[r2SCAN+rVV10] perovskite BaZrS3 (space group Pnma): mean atoms-in-molecules (AIM) charge on Ba = 1.53 e, mean atoms-in-molecules (AIM) charge on Zr = 2.21 e, mean atoms-in-molecules (AIM) charge on S = -1.25 e
[r2SCAN meta-GGA] tetragonal Eu4Cd2TlPb (space group P4/mmm): mean atoms-in-molecules (AIM) charge on Eu = 1.18 e, mean atoms-in-molecules (AIM) charge on Cd = -0.87 e, mean atoms-in-molecules (AIM) charge on Tl = -1.41 e, mean atoms-in-molecules (AIM) charge on Pb = -1.56 e
[r2SCAN meta-GGA] tetragonal CsScO2 (space group I-42d): mean atoms-in-molecules (AIM) charge on Cs = 0.82 e, mean atoms-in-molecules (AIM) charge on Sc = 2.00 e, mean atoms-in-molecules (AIM) charge on O = -1.41 e
[r2SCAN+rVV10] rhombohedral CsNaSn2I6 (space group R3): mean atoms-in-molecules (AIM) charge on Cs = 0.84 e, mean atoms-in-molecules (AIM) charge on Na = 0.88 e, mean atoms-in-molecules (AIM) charge on Sn = 0.98 e, mean atoms-in-molecules (AIM) charge on I = -0.61 e
[r2SCAN+U] BiCuRuO5 (space group C2/c): mean atoms-in-molecules (AIM) charge on Bi = 2.01 e, mean atoms-in-molecules (AIM) charge on Cu = 0.97 e, mean atoms-in-molecules (AIM) charge on Ru = 2.11 e, mean atoms-in-molecules (AIM) charge on O = -1.02 e
[r2SCAN meta-GGA] tetragonal Zr4Ru5Sn (space group P4/mmm): mean atoms-in-molecules (AIM) charge on Zr = 1.58 e, mean atoms-in-molecules (AIM) charge on Ru = -1.36 e, mean atoms-in-molecules (AIM) charge on Sn = 0.48 e
[r2SCAN+rVV10] NaAuPo (space group Pnma): mean atoms-in-molecules (AIM) charge on Na = 0.83 e, mean atoms-in-molecules (AIM) charge on Au = -0.43 e, mean atoms-in-molecules (AIM) charge on Po = -0.40 e
[r2SCAN+U] tetragonal CrMoO4F (space group P4/nmm): mean atoms-in-molecules (AIM) charge on Cr = 2.04 e, mean atoms-in-molecules (AIM) charge on Mo = 2.82 e, mean atoms-in-molecules (AIM) charge on O = -1.03 e, mean atoms-in-molecules (AIM) charge on F = -0.75 e
[r2SCAN meta-GGA] rhombohedral Mg3Rh3Ge (space group R-3m): mean atoms-in-molecules (AIM) charge on Mg = 1.57 e, mean atoms-in-molecules (AIM) charge on Rh = -1.54 e, mean atoms-in-molecules (AIM) charge on Ge = -0.09 e
[r2SCAN+rVV10] C9H15N5O3 (space group P-1): mean atoms-in-molecules (AIM) charge on C = 0.65 e, mean atoms-in-molecules (AIM) charge on H = 0.18 e, mean atoms-in-molecules (AIM) charge on O = -1.02 e, mean atoms-in-molecules (AIM) charge on N = -1.10 e
[r2SCAN meta-GGA] BaAg2ZnF8 (space group P-1): mean atoms-in-molecules (AIM) charge on Ag = 1.24 e, mean atoms-in-molecules (AIM) charge on Ba = 1.74 e, mean atoms-in-molecules (AIM) charge on Zn = 1.55 e, mean atoms-in-molecules (AIM) charge on F = -0.72 e
[r2SCAN+rVV10] monoclinic Cs6I2Br3 (space group C2/m): mean atoms-in-molecules (AIM) charge on Cs = 0.77 e, mean atoms-in-molecules (AIM) charge on I = -0.83 e, mean atoms-in-molecules (AIM) charge on Br = -0.85 e
[r2SCAN meta-GGA] tetragonal ordered Ba0.75Ca0.25B6 (space group P4/mmm): mean atoms-in-molecules (AIM) charge on Ba = 1.43 e, mean atoms-in-molecules (AIM) charge on Ca = 1.59 e, mean atoms-in-molecules (AIM) charge on B = -0.25 e
[r2SCAN+rVV10] orthorhombic Rb2AuBi (space group Cmcm): mean atoms-in-molecules (AIM) charge on Rb = 0.73 e, mean atoms-in-molecules (AIM) charge on Au = -0.71 e, mean atoms-in-molecules (AIM) charge on Bi = -0.75 e
[r2SCAN+rVV10] triclinic C10H10AuN2S8 (space group P-1): mean atoms-in-molecules (AIM) charge on N = -1.25 e, mean atoms-in-molecules (AIM) charge on H = 0.04 e, mean atoms-in-molecules (AIM) charge on Au = 0.41 e, mean atoms-in-molecules (AIM) charge on C = 0.04 e, mean atoms-in-molecules (AIM) charge on S = 0.15 e
[r2SCAN meta-GGA] tetragonal Cr5GeB2 (space group I4/mcm): mean atoms-in-molecules (AIM) charge on Cr = 0.69 e, mean atoms-in-molecules (AIM) charge on Ge = -1.15 e, mean atoms-in-molecules (AIM) charge on B = -1.16 e
[r2SCAN meta-GGA] tetragonal SrMg2Cu4 (space group I4/mcm): mean atoms-in-molecules (AIM) charge on Sr = 1.30 e, mean atoms-in-molecules (AIM) charge on Mg = 1.44 e, mean atoms-in-molecules (AIM) charge on Cu = -1.04 e
[r2SCAN meta-GGA] K2Cr2PuS6 (space group C2/m): mean atoms-in-molecules (AIM) charge on K = 0.82 e, mean atoms-in-molecules (AIM) charge on Cr = 1.42 e, mean atoms-in-molecules (AIM) charge on Pu = 1.91 e, mean atoms-in-molecules (AIM) charge on S = -1.06 e
[r2SCAN meta-GGA] LaPdP (space group P63/mmc): mean atoms-in-molecules (AIM) charge on La = 1.67 e, mean atoms-in-molecules (AIM) charge on Pd = -0.60 e, mean atoms-in-molecules (AIM) charge on P = -1.06 e
[r2SCAN meta-GGA] Y4AuGa3 (space group Pmm2): mean atoms-in-molecules (AIM) charge on Y = 1.63 e, mean atoms-in-molecules (AIM) charge on Au = -2.03 e, mean atoms-in-molecules (AIM) charge on Ga = -1.50 e
[r2SCAN meta-GGA] rhombohedral CmAuAl4Ge2 (space group R-3m): mean net Bader charge per curium atom = 1.41 e, mean atoms-in-molecules (AIM) charge on Au = -4.10 e, mean atoms-in-molecules (AIM) charge on Al = 1.83 e, mean atoms-in-molecules (AIM) charge on Ge = -2.32 e
[r2SCAN+rVV10] monoclinic Cs3TlCl6 (space group P21/c): mean atoms-in-molecules (AIM) charge on Cs = 0.87 e, mean atoms-in-molecules (AIM) charge on Tl = 1.41 e, mean atoms-in-molecules (AIM) charge on Cl = -0.67 e
[r2SCAN+rVV10] orthorhombic Ba2AuHfTe5 (space group Cmc21): mean atoms-in-molecules (AIM) charge on Ba = 1.39 e, mean atoms-in-molecules (AIM) charge on Au = -0.39 e, mean atoms-in-molecules (AIM) charge on Hf = 1.87 e, mean atoms-in-molecules (AIM) charge on Te = -0.85 e
[r2SCAN meta-GGA] hexagonal Y2Pt3Al (space group P63/mmc): mean atoms-in-molecules (AIM) charge on Y = 1.71 e, mean atoms-in-molecules (AIM) charge on Pt = -1.68 e, mean atoms-in-molecules (AIM) charge on Al = 1.62 e